Task: estimate the HSE06 result for a RbGeVCl6(11-20) slab (P312) (thickness t = 9.8 Å).
Answer: magnetic moment 0.22 μB per atom

Q: What does LDA+U+SOC give for the (0001) surface of PuCl3 (P63/m) (8.3 Å film)?
A: The magnetic moment is 1.14 μB per atom.

Q: What does HSE06 give for the (100) surface of Mn2Hg5 (P4/mbm) (4.9 Å film)?
A: The magnetic moment is 1.28 μB per atom.

Task: estimate the LDA result for a freestanding sheet of VSn3SSe7 (Cm) (2 monolayers).
Answer: magnetic moment 0.00 μB per atom

Q: What does r2SCAN give for a MnAuO3(1 0 0) slab (P21/m) (thickness t = 8.9 Å) (remark: not the ground state)?
A: The magnetic moment is 0.80 μB per atom.

Task: estimate the PBEsol result for CoPtCuAl5 (P4mm).
Answer: magnetic moment 0.02 μB per atom

Task: estimate the r2SCAN result for MnRhNiAl (F-43m).
Answer: magnetic moment 1.23 μB per atom

Q: What does r2SCAN give for a (100) film of Pt3Ni (about 8 Å thick, with Co for the outermost Ni)?
A: The magnetic moment is 0.63 μB per atom.